Calculations on ReKClF₅ (I4mm, No. 107) with PBEsol (remark: doubtful: the cell and its end members may not have kept one structure) yield an energy of mixing from KReF6 and KReCl6 in the Fm-3m structure of -7.020 meV/atom.